Cr5 Si1 (P$\bar{3}$m1) was studied in PBEsol, where its formation energy equals -0.2 eV/atom.

Within PBEsol, C3 Ge2 Si7 (Cm) is found to have a formation energy of 0.3 eV/atom.

Cd2 O8 Pd2 Pt1 (C2/m) was studied in PBEsol, where its formation energy equals -0.7 eV/atom.

Within r2SCAN, Ba2 Co1 Cu1 N2 (Pmmm) (remark: doubtful: two programs disagree under PBEsol) is found to have a formation energy of -0.5 eV/atom.

Ni5 Zn1 (P$\bar{6}$2m) was studied in MACE-MPA-0 (machine-learned potential), where its formation energy equals -0.1 eV/atom.

Within LDA, Fe2 Re1 Si1 (Fm$\bar{3}$m) (remark: doubtful: it includes the strain energy of another functional's geometry) is found to have a formation energy of -0.1 eV/atom.

Within PBEsol, Mo5 Pd1 Ta1 Ti1 (Immm) is found to have a formation energy of 0.0 eV/atom.

Ca3 O7 Sn2 (I4/mmm) was studied in vdW-DF-cx (remark: doubtful: it includes the strain energy of another functional's geometry), where its formation energy equals -2.4 eV/atom.

Li1 Rh1 Si2 (P2$_1$/m) was studied in PET-OMat-S (machine-learned potential) (remark: doubtful), where its formation energy equals -0.4 eV/atom.

Bi3 Cr1 S2 Se6 (C2/m) was studied in r2SCAN+rVV10, where its formation energy equals -0.3 eV/atom.

Within OFR2, HfAuGa (P-62m) is found to have a formation energy of -0.5 eV/atom.

Cd$_2$SnO$_4$ (cadmium stannate) (C2/m) was studied in SCAN (remark: doubtful: it includes the strain energy of another functional's geometry), where its formation energy equals -1.5 eV/atom.

Within PBEsol+D3, As3 Ga2 In2 Sb1 (Fmm2) (remark: doubtful: it includes the strain energy of another functional's geometry) is found to have a formation energy of -0.2 eV/atom.

Within rVV10, C$_7$H$_5$N$_3$O$_6$ (P$\bar{1}$) (remark: doubtful: the cell isn't fully relaxed) is found to have a formation energy of -0.2 eV/atom.

Within PET-OMat-S (machine-learned potential), Ba8Te3SeH8 (C2/m) is found to have a formation energy of -1.0 eV/atom.

Within r2SCAN, Sn6Ge5C (P3m1) is found to have a formation energy of 0.3 eV/atom.

Within r2SCAN+rVV10, NiSeO$_4$ (nickel selenate) (Cmcm) (remark: not the ground state) is found to have a formation energy of -0.9 eV/atom.

Within BEEF-vdW, Co4 Fe1 Mn2 Ni5 (Pmm2) (remark: doubtful: it includes the strain energy of another functional's geometry) is found to have a formation energy of 0.0 eV/atom.

Pb2 S3 Sn1 (Pmmn) was studied in LDA (remark: doubtful: it includes the strain energy of another functional's geometry), where its formation energy equals -0.5 eV/atom.

MgCd2HgTe4 (P3m1) was studied in r2SCAN, where its formation energy equals -0.6 eV/atom.

Ag1 Cu21 Ir2 (P2/m) was studied in r2SCAN, where its formation energy equals 0.1 eV/atom.

Au1 Hf1 Mn1 Rh1 (F$\bar{4}$3m) was studied in LAK (remark: doubtful: it includes the strain energy of another functional's geometry), where its formation energy equals -0.5 eV/atom.

Within LDA, Be1 Cu2 Ge1 O4 (I$\bar{4}$) (remark: doubtful: it includes the strain energy of another functional's geometry) is found to have a formation energy of -1.6 eV/atom.

Al2 C2 Mo1 Nb3 (P3m1) was studied in HSE06, where its formation energy equals -0.6 eV/atom.

Ga3 Li3 Pd1 Sn2 (P$\bar{6}$2m) was studied in PBEsol, where its formation energy equals -0.4 eV/atom.

Within MS-B86bl, MgCa (Pm-3m) is found to have a formation energy of -0.1 eV/atom.

Within r2SCAN, CdScAlS2Te2 (C2) is found to have a formation energy of -1.1 eV/atom.

Within HSE06+D3(BJ), Mg4Se2I3Br (Cm) is found to have a formation energy of -1.5 eV/atom.

Within mBEEF, Ag1 Cs2 Cu1 Te2 (P$\bar{6}$m2) is found to have a formation energy of -0.7 eV/atom.

Within r2SCAN, Pt2 Sn4 Zn1 (R$\bar{3}$m) is found to have a formation energy of -0.4 eV/atom.

Within SevenNet-l3i5 (machine-learned potential), Rb3SbF6 (R3) is found to have a formation energy of -2.7 eV/atom.

Ga6 Hf10 N1 (P$\bar{3}$1m) was studied in PBEsol, where its formation energy equals -0.7 eV/atom.